First-principles data

Formula & Symmetry & Functional & Result \\
\hline
monoclinic BiCrO$_4$Cl & #12 & r²SCAN + SOC & valence spin splitting 0.00 meV; valence spin splitting coefficient α 0.00 eV Å; conduction spin splitting 0.00 meV; conduction spin splitting coefficient α 0.00 eV Å \\
trigonal PbPtPuO$_6$ & #163 & r²SCAN + SOC & valence spin splitting 0.00 meV; valence spin splitting coefficient α 0.00 eV Å; conduction spin splitting 0.00 meV; conduction spin splitting coefficient α 0.00 eV Å \\
trigonal KBiMo$_2$O$_8$ & #164 & r²SCAN + SOC & valence spin splitting 0.00 meV; valence spin splitting coefficient α 0.00 eV Å; conduction spin splitting 0.00 meV; conduction spin splitting coefficient α 0.00 eV Å \\
triclinic C$_{19}$H$_{15}$FO$_2$ & #2 & r²SCAN + SOC & valence spin splitting 0.00 meV; valence spin splitting coefficient α 0.00 eV Å; conduction spin splitting 0.00 meV; conduction spin splitting coefficient α 0.00 eV Å \\
TlYBeF6 & P21/m & r²SCAN + SOC & valence spin splitting 0.00 meV; valence spin splitting coefficient α 0.00 eV Å; conduction spin splitting 0.00 meV; conduction spin splitting coefficient α 0.00 eV Å \\
monoclinic Cu$_2$Ta$_4$O$_{11}$ & #15 & r²SCAN + SOC & valence spin splitting 0.00 meV; valence spin splitting coefficient α 0.00 eV Å; conduction spin splitting 0.00 meV; conduction spin splitting coefficient α 0.00 eV Å \\
rhombohedral Cs$_2$RbAl$_3$F$_{12}$ & #166 & r²SCAN + SOC & valence spin splitting 0.00 meV; valence spin splitting coefficient α 0.00 eV Å; conduction spin splitting 0.00 meV; conduction spin splitting coefficient α 0.00 eV Å \\
trigonal NaFeAlH$_6$ & #149 & r²SCAN + SOC & valence spin splitting 77 meV; conduction spin splitting 28 meV \\
tetragonal AgSb$_2$F$_{11}$ & #140 & r²SCAN + SOC & valence spin splitting 0.00 meV; valence spin splitting coefficient α 0.00 eV Å; conduction spin splitting 0.00 meV; conduction spin splitting coefficient α 0.00 eV Å \\
monoclinic PtSeO$_3$ & #11 & r²SCAN + SOC & valence spin splitting 0.00 meV; valence spin splitting coefficient α 0.00 eV Å; conduction spin splitting 0.00 meV; conduction spin splitting coefficient α 0.00 eV Å \\
monoclinic C$_{10}$H$_{14}$N$_2$O$_8$P$_2$Zn$_2$ & #14 & r²SCAN + SOC & valence spin splitting 0.00 meV; valence spin splitting coefficient α 0.00 eV Å; conduction spin splitting 0.00 meV; conduction spin splitting coefficient α 0.00 eV Å \\
tetragonal Sr$_2$OSe & #129 & r²SCAN + SOC & valence spin splitting 0.00 meV; valence spin splitting coefficient α 0.00 eV Å; conduction spin splitting 0.00 meV; conduction spin splitting coefficient α 0.00 eV Å \\
RbUO3Br & P21/m & r²SCAN + SOC & valence spin splitting 0.00 meV; valence spin splitting coefficient α 0.00 eV Å; conduction spin splitting 0.00 meV; conduction spin splitting coefficient α 0.00 eV Å \\
Sn(SeO3)2 & P21/c & r²SCAN + SOC & valence spin splitting 0.00 meV; valence spin splitting coefficient α 0.00 eV Å; conduction spin splitting 0.00 meV; conduction spin splitting coefficient α 0.00 eV Å \\
tetragonal YbAtF & #129 & r²SCAN + SOC & valence spin splitting 0.00 meV; valence spin splitting coefficient α 0.00 eV Å; conduction spin splitting 0.00 meV; conduction spin splitting coefficient α 0.00 eV Å \\
monoclinic CsKPbO$_3$ & #15 & r²SCAN + SOC & valence spin splitting 0.00 meV; valence spin splitting coefficient α 0.00 eV Å; conduction spin splitting 0.00 meV; conduction spin splitting coefficient α 0.00 eV Å \\